Simulation summary

Formula; Case; Functional; Remark; Result
clean m-ZrO₂(-111) surface with an adsorbed Ru_4 cluster; lowest form found, unreacted with the surface; r2SCAN+rVV10; "this method missed its lab check; rests on an intact structure that is metastable against reacting with the surface"; "cluster binding energy per atom vs. separated adatoms on the surface (positive = bound) 1.35 eV; detachment energy of one atom to an isolated adatom 2.20 eV"
a 3-atom Rh cluster on Pt(111); lowest form found, unreacted with the surface; PBEsol; the same calculation in r2SCAN+rVV10 missed its lab check; "cluster binding energy per atom vs. separated adatoms on the surface (positive = bound) 0.56 eV; detachment energy of one atom to an isolated adatom 0.96 eV; ΔE per atom relative to bulk metal 1.31 eV; cohesive energy per atom of the adsorbed cluster, including its bonding to the surface, vs. free atoms (positive = bound) 5.36 eV"
Sb5 cluster adsorbed on monolayer WS₂; lowest form found, unreacted with the surface; PBEsol; the same calculation in r2SCAN+rVV10 missed its lab check; "cluster binding energy per atom vs. separated adatoms on the surface (positive = bound) 2.33 eV; detachment energy of one atom to an isolated adatom 1.73 eV; cohesive energy per atom of the adsorbed cluster, including its bonding to the surface, vs. free atoms (positive = bound) 2.53 eV; fragmentation energy, N → 3 + 2 atoms, both fragments adsorbed 2.55 eV"
adsorbed Ru 3-mer on O-modified Mo(110) (2×1 adlayer, θ = 1/2, threefold-coordinated sites); lowest form found, including any reaction with the surface; PBEsol; "the same calculation in r2SCAN+rVV10 missed its lab check; it reacts with the surface, and a lower structure may well be missing"; "cluster binding energy per atom vs. separated adatoms on the surface (positive = bound) 0.69 eV; ΔE per atom relative to bulk metal 1.28 eV; cohesive energy per atom of the adsorbed cluster, including its bonding to the surface, vs. free atoms (positive = bound) 6.49 eV"
6-atom Cu cluster on Ru(0001), with a full layer of H in fcc hollows; lowest form found, unreacted with the surface; RPBE; the same calculation in r2SCAN+rVV10 missed its lab check; "cluster binding energy per atom vs. separated adatoms on the surface (positive = bound) 0.46 eV; detachment energy of one atom to an isolated adatom 0.57 eV; ΔE per atom relative to bulk metal 0.70 eV; cohesive energy per atom of the adsorbed cluster, including its bonding to the surface, vs. free atoms (positive = bound) 2.34 eV; fragmentation energy, N → 3 + 3 atoms, both fragments adsorbed 0.50 eV"
a 2-atom W cluster on bare TiN(100); lowest form found, unreacted with the surface; r2SCAN+rVV10; this method missed its lab check; "cluster binding energy per atom vs. separated adatoms on the surface (positive = bound) 1.38 eV; detachment energy of one atom to an isolated adatom 2.75 eV; ΔE per atom relative to bulk metal 3.71 eV; cohesive energy per atom of the adsorbed cluster, including its bonding to the surface, vs. free atoms (positive = bound) 4.64 eV"
clean AlN(10-10) surface with an adsorbed Ag_3 cluster; lowest form found, unreacted with the surface; rev-vdW-DF2; the same calculation in r2SCAN+rVV10 missed its lab check; "cluster binding energy per atom vs. separated adatoms on the surface (positive = bound) 0.57 eV; detachment energy of one atom to an isolated adatom 0.49 eV; ΔE per atom relative to bulk metal 0.75 eV; cohesive energy per atom of the adsorbed cluster, including its bonding to the surface, vs. free atoms (positive = bound) 2.01 eV"
6-atom Ir nanocluster on the hydroxylated α-Al₂O₃(0001) surface carrying 15.3 bridging OH per nm²; lowest form found, unreacted with the surface; PBEsol; the same calculation in r2SCAN+rVV10 missed its lab check; "cluster binding energy per atom vs. separated adatoms on the surface (positive = bound) 3.48 eV; detachment energy of one atom to an isolated adatom 5.14 eV; ΔE per atom relative to bulk metal 3.15 eV; cohesive energy per atom of the adsorbed cluster, including its bonding to the surface, vs. free atoms (positive = bound) 5.22 eV; fragmentation energy, N → 4 + 2 atoms, both fragments adsorbed 5.25 eV; fragmentation energy, N → 3 + 3 atoms, both fragments adsorbed 6.24 eV"
a 5-atom W cluster on Ti(0001); lowest form found, unreacted with the surface; RPBE; "the same calculation in r2SCAN+rVV10 missed its lab check; the slab's magnetism may be an artefact"; "cluster binding energy per atom vs. separated adatoms on the surface (positive = bound) 0.93 eV; detachment energy of one atom to an isolated adatom 1.06 eV; ΔE per atom relative to bulk metal 1.32 eV; cohesive energy per atom of the adsorbed cluster, including its bonding to the surface, vs. free atoms (positive = bound) 6.34 eV"
Ir(111)-supported Al6 cluster; lowest form found, unreacted with the surface; PBEsol; the same calculation in r2SCAN+rVV10 missed its lab check; "cluster binding energy per atom vs. separated adatoms on the surface (positive = bound) 0.23 eV; ΔE per atom relative to bulk metal -1.13 eV; cohesive energy per atom of the adsorbed cluster, including its bonding to the surface, vs. free atoms (positive = bound) 4.94 eV; fragmentation energy, N → 4 + 2 atoms, both fragments adsorbed 0.71 eV; fragmentation energy, N → 3 + 3 atoms, both fragments adsorbed 0.38 eV"
3-atom Ta cluster on bare θ-TaN(0001), ending in Ta; lowest form found, unreacted with the surface; RPBE; the same calculation in r2SCAN+rVV10 missed its lab check; "cluster binding energy per atom vs. separated adatoms on the surface (positive = bound) 0.58 eV; detachment energy of one atom to an isolated adatom 0.87 eV; ΔE per atom relative to bulk metal 0.71 eV; cohesive energy per atom of the adsorbed cluster, including its bonding to the surface, vs. free atoms (positive = bound) 6.76 eV"
clean MgO(100) surface with an adsorbed Ag_3 cluster; lowest form found, unreacted with the surface; r2SCAN+rVV10; this method missed its lab check; "cluster binding energy per atom vs. separated adatoms on the surface (positive = bound) 0.77 eV; detachment energy of one atom to an isolated adatom 0.89 eV; ΔE per atom relative to bulk metal 1.65 eV; cohesive energy per atom of the adsorbed cluster, including its bonding to the surface, vs. free atoms (positive = bound) 1.52 eV"
Ru5 adsorbed on single-layer 1T-HfS₂; lowest form found, unreacted with the surface; PBEsol; "the same calculation in r2SCAN+rVV10 missed its lab check; a larger cell may hold a lower, longer shape; rests on an intact structure that is metastable against reacting with the surface"; "cluster binding energy per atom vs. separated adatoms on the surface (positive = bound) 0.34 eV; detachment energy of one atom to an isolated adatom 0.51 eV; ΔE per atom relative to bulk metal 1.74 eV; cohesive energy per atom of the adsorbed cluster, including its bonding to the surface, vs. free atoms (positive = bound) 6.03 eV"
a 4-atom Ag cluster on Si(111), with one CH3 on each top Si atom; lowest form found, unreacted with the surface; r2SCAN+rVV10; this method missed its lab check; "cluster binding energy per atom vs. separated adatoms on the surface (positive = bound) 1.20 eV; detachment energy of one atom to an isolated adatom 2.02 eV; ΔE per atom relative to bulk metal 1.72 eV; cohesive energy per atom of the adsorbed cluster, including its bonding to the surface, vs. free atoms (positive = bound) 1.45 eV; fragmentation energy, N → 2 + 2 atoms, both fragments adsorbed 1.32 eV"
Pd4 cluster adsorbed on monolayer MoS₂; lowest form found, unreacted with the surface; r2SCAN+rVV10; this method missed its lab check; "cluster binding energy per atom vs. separated adatoms on the surface (positive = bound) 0.22 eV; detachment energy of one atom to an isolated adatom 0.37 eV; cohesive energy per atom of the adsorbed cluster, including its bonding to the surface, vs. free atoms (positive = bound) 2.87 eV; fragmentation energy, N → 2 + 2 atoms, both fragments adsorbed 0.63 eV"
a 2-atom In cluster on bare GaN(10-10); lowest form found, unreacted with the surface; rev-vdW-DF2; the same calculation in r2SCAN+rVV10 missed its lab check; "cluster binding energy per atom vs. separated adatoms on the surface (positive = bound) 0.07 eV; detachment energy of one atom to an isolated adatom 0.15 eV; cohesive energy per atom of the adsorbed cluster, including its bonding to the surface, vs. free atoms (positive = bound) 2.22 eV"